Q: What does r2SCAN+rVV10 give for NEt3 adsorbed on bare Co(0001) (coverage 1.19 per nm², intact)?
A: The shortest bond from adsorbate N to surface Co is 2.28 Å, the largest change in C-N bond length on adsorption is 0.029 Å and the largest change in C-H bond length on adsorption is -0.011 Å.